First-principles data

We ran r2SCAN on IrAuSb4 (P21/c, no. 14) and found that its CIELAB lightness is 81, its CIELAB a* (+ red, − green) is -1, its CIELAB b* (+ yellow, − blue) is 4 and its C* value in CIELAB color space is 4.